Computed values

Crystal & Space group & System & Method & Remark & Result \\
\hline
CoRh$_4$Cd$_2$SiB$_2$ & #127 & interstitial H (H$_{i}$) & r2SCAN meta-GGA & - & binding energy of one added H atom -0.87 eV; volume that one added H atom takes up 4.2 Å³; change of the cell's net moment with one H atom added 0.49 μB \\
WOsB$_4$ & #59 & interstitial H (H$_{i}$) & r2SCAN meta-GGA & - & binding energy of one added H atom -1.26 eV; volume that one added H atom takes up 2.5 Å³; change of the cell's net moment with one H atom added 0.00 μB \\
transjordanite (Ni$_2$P) & - & interstitial H (H$_{i}$) & r2SCAN meta-GGA & - & binding energy of one added H atom -1.30 eV; volume that one added H atom takes up 4.8 Å³; change of the cell's net moment with one H atom added 0.00 μB \\
Pt$_4$HgSn$_7$ & #215 & interstitial H (H$_{i}$) & r2SCAN meta-GGA & - & binding energy of one added H atom -0.76 eV; volume that one added H atom takes up 7.9 Å³; change of the cell's net moment with one H atom added 0.00 μB \\
PrNi$_4$Cd & #216 & interstitial H (H$_{i}$) & r2SCAN meta-GGA & 4f moments left out & binding energy of one added H atom 0.39 eV; volume that one added H atom takes up 3.6 Å³; change of the cell's net moment with one H atom added -0.46 μB \\
Sc$_6$Ta$_2$C$_7$ & #212 & interstitial H (H$_{i}$) & r2SCAN meta-GGA & - & binding energy of one added H atom 1.34 eV; volume that one added H atom takes up -2.9 Å³; change of the cell's net moment with one H atom added 0.00 μB \\
Zr$_6$N$_5$ & #12 & interstitial H (H$_{i}$) & r2SCAN meta-GGA & - & binding energy of one added H atom 0.43 eV; volume that one added H atom takes up -0.5 Å³; change of the cell's net moment with one H atom added 0.00 μB \\
Lu$_3$HfCo$_7$Ga & #160 & interstitial H (H$_{i}$) & r2SCAN meta-GGA & - & binding energy of one added H atom 0.15 eV; volume that one added H atom takes up 5.2 Å³; change of the cell's net moment with one H atom added 0.83 μB; net moment lost on adding one H atom -0.83 μB \\